Calculated properties

Q: What does DFT (PBE) give for InGaSb2 [P3m1]?
A: The formation energy from the elements is -0.11 eV/atom.

Q: What does GFN1-xTB (tight binding) give for ZrSe2 [P-3m1] (at 2 GPa) (remark: doubtful: it relaxed to a cell whose proportions differ from the given one's by over 8%)?
A: The V/N is 23.4 Å³ per atom.

Q: What does DFT (PBEsol) give for MoB4 [Immm]?
A: The V/N is 8.4 Å³ per atom.

Task: estimate the r2SCAN+rVV10 result for PbSnAs2 [R3m].
Answer: computed electronic band gap 0.34 eV

Q: What does MACE-MPA-0 (machine-learned potential) give for SrHfSe3 [Pm-3m]?
A: The bulk modulus B is 64 GPa.

Task: estimate the DFT (PBE) result for a 2D sheet of MoReSe4.
Answer: work function 4.24 eV

Q: What does DFT (PBEsol) give for CoNi2Ru [P3m1]?
A: The electronic DOS in a window of about ±0.2 eV centered on the Fermi energy is 1.347 states/eV per atom, the average Fermi velocity is 2.541 10⁵ m/s, the spin polarization around the Fermi energy is -34.19 %, the largest atomic spin magnetic moment is 1.391 Bohr magnetons, the polarization-averaged intraband plasma energy is 5.545 eV and the intraband plasma energy for polarisation parallel to the basal plane is 5.908 eV.

Task: estimate the PBE+D3(BJ) result for HfSSe [P3m1].
Answer: bulk modulus B 38 GPa

Q: What does HSE06@PBE give for hexagonal Rb3Sb?
A: The computed electronic band gap is 0.64 eV.
Experimentally, Rb3Sb (β, cubic) has a band gap of 1.0 eV.

Task: estimate the MS2 result for a 2D sheet of MoTe2.
Answer: lowest Γ-point phonon frequency excluding acoustic modes (imaginary reported as negative) 119.5 1/cm

Q: What does TASK give for SnGeO2 [Cm]?
A: The computed minimum direct band gap is 2.881 eV.

Q: What does DFT (r2SCAN) give for W2CoNi [Pmmm] (remark: doubtful: it includes the strain energy of another functional's geometry)?
A: The formation energy from the elements is 0.16 eV/atom.

Q: What does DFT (LDA) give for Au2ClBr [P3m1] (remark: doubtful: it includes the strain energy of another functional's geometry)?
A: The formation energy from the elements is 0.13 eV/atom.

Task: estimate the DFT (r2SCAN) result for LaYIn2O6 [P3m1] (at 6 GPa).
Answer: V/N 13.1 Å³ per atom

Q: What does DFT (PBEsol) give for RuCo3Si4 [R3]?
A: The electronic DOS in a window of about ±0.2 eV centered on the Fermi energy is 0.604 states/eV per atom, the spin polarization around the Fermi energy is -36.79 % and the largest atomic spin magnetic moment is 0.249 Bohr magnetons.

Task: estimate the SevenNet-0 (machine-learned potential) result for Mo4BCP2 [P-3m1].
Answer: G_VRH 60.51 GPa, E_Hill 169.3 GPa, C11 333.7 GPa, C12 232.4 GPa, C13 259.0 GPa and C33 366.1 GPa

Task: estimate the DFT (PBEsol) result for pyrite-type ZnSe2 [Pa-3] (-3% uniaxial strain along [110], other dimensions held).
Answer: effective mass of electrons 0.48 m_e

Q: What does RPBE give for cubic Laves phase ZrNi2?
A: The electronic DOS in a window of about ±0.2 eV centered on the Fermi energy is 1.041 states/eV per atom.

Task: estimate the DFT (r2SCAN) result for HgZn5Te6 [Cm] (biaxially strained by -2% in the (100) plane).
Answer: maximum first-shell bond length around tellurium 2.796 angstrom and ε_zz (z normal to the (100) plane) 1.231 %

Task: estimate the DFT (PBE) result for hexagonal LaCl3 [P63/m] (biaxially strained by -1.6% in the (0001) plane).
Answer: total (electronic + ionic) dielectric constant 10.1
Measurements on unstrained LaCl3 (hexagonal, P63/m) find a static permittivity of 9.56 (single crystal, along c, 82 K, IR reststrahlen reflection fit).

Task: estimate the PBE+D3(BJ) result for NbWS2Se2 [Pm] (-1.5% uniaxial strain along [010]).
Answer: lattice parameter a 5.696 angstrom, unit cell dimension b 3.231 angstrom, length of lattice vector c 12.43 angstrom, crystallographic density D_x 7.242 g cm⁻³, average nearest-neighbor distance 2.470 angstrom and minimum first-shell coordination distance d_min of S 2.419 angstrom

Task: estimate the PBE+D3(BJ) result for WTiSe3Te [P3m1].
Answer: electronic DOS in a window of about ±0.2 eV centered on the Fermi energy 0.333 states/eV per atom

Task: estimate the DFT (PBEsol) result for GeSn4C [P3m1].
Answer: V/N 26.0 Å³ per atom

Q: What does MACE-MPA-0 (machine-learned potential) give for Hf2NbSiO8 [Cmm2]?
A: The V/N is 11.4 Å³ per atom.